Computed values

CHfN$_2$Ti$_2$ in Immm, no. 71, ε$_{biax}$ = -1.6% in the (100) plane by PET-OMat-S (machine-learned potential) -> volume 10.4 Å³/atom
Nb$_2$O$_9$PbSb$_2$ in I4/mmm, no. 139 by DFT-LDA (remark: doubtful: it includes the strain energy of another functional's geometry) -> formation energy -2.35 eV/atom